r²SCAN+rVV10 predicts that the reaction O-SiHCl2* + N2O → O-SiCl2(OH)* + N2 (oxidant's insertion; following O-H* + SiHCl3 → O-SiHCl2* + HCl; the grafted Si is bonded to one O of the surface) on (101) surface of α-cristobalite SiO2 with 4.9 Q³ silanols per nm² (1.63 nm² supercell) has a highest occupied level of the slab (before the step, relative to vacuum) of -8.08 eV, a lowest unoccupied level of the slab (before the step, relative to vacuum) of -1.37 eV, a change in the cell's outward dipole (at the transition state, from the surface before the step) of -0.03 e Å and a Hirshfeld charge of the reacting Si atom (at the transition state) of 0.39 e.